Computed values

We ran DD-PBE0 on HSE06 geometries on La_Zr–Y_Zr in monoclinic zirconia (charge -1, spin 1/2, about C1 symmetry, nucleus: Zr with 7 O at 2.02 to 2.37 Å, 2.08 Å from the atom with the most spin) (remark: this charge is never the stable one; the isotropic part lacks core polarization) and found that its ⁹¹Zr anisotropic hyperfine coupling constant b (A∥ = a + 2b) is -1.05 MHz. When Al_Hf–Ga_Hf in ordered Hf0.5Zr0.5O2 (Pc) (polar orthorhombic phase, Hf and Zr in alternate (001) planes, charge -1, spin 1/2, about C1 symmetry, nucleus: Zr with 7 O at 2.02 to 2.31 Å, 2.22 Å from the atom with the most spin) is calculated with PBEsol on HSE06 geometries (remark: this charge is never the stable one; the isotropic part lacks core polarization), the ⁹¹Zr anisotropic hyperfine coupling constant b (A∥ = a + 2b) is -0.55 MHz. We ran HSE06 on La_Hf–Zr_Hf in hafnium oxide (Pca21) (charge 0, spin 1/2, about C1 symmetry, nucleus: Zr with 7 O at 1.98 to 2.31 Å, part of the defect, 3.69 Å from the atom with the most spin) (remark: a lower, rearranged state exists; the electron may be partly the host's own; the isotropic part lacks core polarization) and found that its ⁹¹Zr anisotropic hyperfine coupling constant b (A∥ = a + 2b) is -0.08 MHz.